bare bixbyite In2O3(111), etch step *OH + *OH → *O + H2O(g) (H2O forming from OH and a neighbouring OH; once the site has reacted with 2 HF), 1.78 nm² cell by r2SCAN+rVV10 (remark: charges from the smooth valence density) => partial charge (Bader) on the reacting hydrogen at the transition state 0.65 e